Computed values

compound  space group  functional  calculated largest gap near EF [eV]  calculated energy gap between occupied and unoccupied states [eV]
Ga2InSc3N6  Pm  r²SCAN  1.196  1.196